Computed values

According to r2SCAN, a Si dangling bond (backed by two Si and one O) near the interface of SiO2 on Si(001) under 1.5% biaxial tension (0.7 Å into the Si from interface 2, total charge 0, reaction: Si• + H2 → Si-H + H) (remark: one path at one site in one model; the released atom ends up bonded, not free; the same calculation in HSE06 missed its lab check) has a ΔE‡ (forward) of 0.47 eV, an activation energy of the reverse reaction of 0.56 eV and a ΔE_rxn of -0.09 eV.